DFT results

According to PBEsol, H5InNb [No. 74] has a cell volume per atom of 9 A^3/atom.
According to r2SCAN, Ag3HfNaS4 [No. 215] (remark: without LO-TO splitting) has a highest optical phonon frequency at Γ of 369 cm-1.
According to r2SCAN, Au5Fe [No. 12] has a cell volume per atom of 17 A^3/atom.
At the PBEsol+U+SOC level, Fe2O7P2 [No. 12] (uniaxially strained by +1% along [010]) shows a net spin moment of 0.7 Bohr magnetons per atom.
At the PET-OMat-S (machine-learned potential) level, Co6Cu2FeNi [No. 38] (remark: without LO-TO splitting) shows a highest optical phonon frequency at Γ of 274 cm-1.
At the r2SCAN level, BaO5PbZr [No. 15] (+1% isotropic strain within the (100) plane) (remark: doubtful) shows a hole conductivity effective mass (directional harmonic mean) of 1.234 mₑ.
At the PET-MAD-S 1.6+D3(BJ) (machine-learned potential) level, Ga2Te5 [Cmc21] (+1.6% uniaxial strain along [100]) shows a strain energy of 1.384 meV/atom and an applied uniaxial stress (σ > 0 for tension) of 0.848 GPa.
According to evGW0@r²SCAN, C12H10I2ZnN2O4 [P-1] has a theoretical E_g^dir of 4.430 eV.
At the LDA level, AgGaOS [No. 14] shows a cell volume per atom of 17 A^3/atom.
According to PET-OMat-S (machine-learned potential), BiSiTe2Ti2 [No. 115] (remark: doubtful: it includes the strain energy of another functional's geometry) has an E_form of -0.3 eV/atom.
According to HSE06, Ni3Ag2IrCu9 [Cm] (remark: doubtful: it includes the strain energy of another functional's geometry) has an E_form of 0.1 eV/atom.
At the PBEsol+DMFT level, MnAu4In3 [I4/mmm] shows a theoretical energy band gap of 0.0 eV.
According to PET-OMAD-S (machine-learned potential), BiS2SnY4 [No. 10] has an E_form of -1.5 eV/atom.
According to TASK, Cl6LuNa3 [No. 148] has a hole conductivity effective mass (directional harmonic mean) of 1.372 mₑ.
According to PBE+U, Cu3LaO12V4 [No. 12] has a cell volume per atom of 10 A^3/atom.
According to r2SCAN, Ba3CaO9Sn2 [No. 164] (-3% isotropic strain within the (10-10) plane) has an electronic DOS in a window of about ±0.4 eV centered on the Fermi energy of 0.799 states/eV per atom, a strain energy of 17.30 meV/atom and a mean in-plane normal stress in the tension-positive convention of -5.965 GPa.